AgAt (F-43m) by Boltzmann transport at a constant relaxation time (r2SCAN's bands fitted to HSE06's, with spin-orbit coupling) -> best-to-worst-axis S²σ ratio at room temperature, at the electron concentration that maximises the best-axis S²σ 1.0, peak σS² along the most favourable axis relative to σS² along the least favourable axis at equal p-type doping (300 K) 1.0, complexity factor (p-type, 10²⁰ carriers/cm³, 300 K) 1.6